First-principles data

| Crystal | Case | Theory | Remark | Chemisorption or physisorption energy (negative if bound) [eV] | ΔE_ads relative to the clean surface (positive = weaker adsorption) [eV] |
|---|---|---|---|---|---|
| RhCl(CO)2 on Zn/Rh(111) at an Zn precoverage of 15.9 atoms/nm² | slab cell with a surface area of 1.01 nm² | rev-vdW-DF2 | this method missed its lab check on clean surfaces; it may split as it lands | -2.18 | 1.40 |